PBE0-D3(BJ) on r²SCAN+rVV10 geometries predicts that the reaction Si-C + HBr → Si-Br + H-C of one molecule with one Si-C bond in Si40O40N18C10H14 model of amorphous SiOCN with 11 at.% hydrogen (at a representative 1.86 Å Si–C bond, attacked Si coordinated by 2 O, 1 N and 1 C, leaving C by 2 H and 2 Si at 109°, 110° and 112° to the bond) (remark: not checked against measurements; the glass is a bond-switching model) has a pre-reactive complex energy relative to the separated reactants (free molecule and empty glass) of -0.64 eV.